Compound & Case & Functional & Remark & Result \\
\hline
transition state for conversion of WOF4 and HI into WOF3I and HF by homogeneous vapor-phase protonolysis & singlet pathway & ωB97X-D3(BJ) & - & breaking tungsten–fluorine bond distance 2.07 Å; MBO(W–F) for the breaking bond 0.53; breaking hydrogen–iodine bond distance 1.89 Å; MBO(H–I) for the breaking bond 0.52; forming W–I bond length 2.96 Å; Mayer bond order of the incipient W···I bond 0.50 \\
amorphous Al2O3 bearing 7.2 fluorine atoms per square nanometer & surface O atom (bonded to 2 Al, and to B of the adsorbate; 2.0 Å below the adsorbate-free surface's top heavy atom) beside intact adsorbed BF3, adsorbate coverage of 0.90 per nm² & HSE06 ΔSCF on r2SCAN+rVV10 geometries & its lab check passed, but had no case like this; one small patch, and a learned potential made the glass; the surface is metastable, as it has a lower form; a bond of the surface opens & O 1s XPS binding energy referred to the vacuum level of the surface before adsorption and calibrated to a single measured peak 538.52 eV; O 1s chemical shift referenced to the substrate's own O 1s line 0.80 eV \\